DFT results

compound; system; functional; remark; isotropic ¹⁷O hyperfine coupling [MHz]; principal ¹⁷O hyperfine value (smallest in size) [MHz]; principal ¹⁷O hyperfine value (middle in size) [MHz]; principal ¹⁷O hyperfine value (largest in size) [MHz]
low-density amorphous structure of InGaZnO4 at 5.53 grams per cubic centimetre; "O atom (neighbours In at 2.06 Å (which has 5 O), In at 2.08 Å (5 O), In at 2.11 Å (5 O); 2.65 Å from the defect) at interstitial H (charge 0; as H on metal; nearest metals In at 2.1 Å, In at 2.7 Å, In at 2.8 Å, Zn at 3.0 Å and In at 3.4 Å)"; r2SCAN; "a learned potential made the glass; this form is never the stable one in HSE06"; -3.3; 1.5; 1.5; -13.0